DFT results

r²SCAN+rVV10 predicts that a free-standing HfO₂ slab (parent phase: tetragonal P42/nmc, orientation: (110), cation layers: 6) (reference cell for hkl: 3.6 × 3.6 × 5.2 Å, O → NH substitutions per face: 1 per 26 Å²) (remark: not checked against measurements; the film left that phase as it relaxed, and what it became depends on the search) has a Δd_1,2/d_bulk (cation layers counted from the surface, average of both surfaces) of 4.2 %, a Δd_2,3/d_bulk (cation layers counted from the surface, average of both surfaces) of 4.7 % and a Δd_3,4/d_bulk (cation layers counted from the surface, average of both surfaces) of 4.4 %.